Simulation summary

β-AlGaO3/β-Al1.25Ga0.75O3 on β-AlGaO3(−201) / a dielectric-dependent hybrid+SOC (remark: this method failed a lab check: barrier for holes) / hole barrier from the first layer into the second 0.098 eV
polar orthorhombic ZrO2(110) on top of cubic CdS(110) / r2SCAN+rVV10 with HSE06 band edges / valence offset (film less substrate) -1.30 eV / conduction offset (film less substrate) 2.10 eV
Sb replacing Ge or Si at the interface of SiO2 grown on Si0.75Ge0.25(001), 1.66×10¹⁴ per cm² / DFT (r2SCAN) (remark: the reference site may not be converged; an idealized interface; this method failed its lab check) / segregation energy (from the interior of Si0.75Ge0.25) 0.13 eV
Ni2Si/InGaP2(001) stack / DFT (r2SCAN) / interface energy 1.24 J/m²